First-principles data

At the DFT (PBEsol) level, the lanthanum gold antimonide LaAuSb2 (#129) shows an elastic constant C11 of 123 GPa, an elastic constant C12 of 53.0 GPa, an elastic constant C13 of 58.5 GPa, an elastic constant C33 of 92.1 GPa and an elastic constant C66 of 44.7 GPa.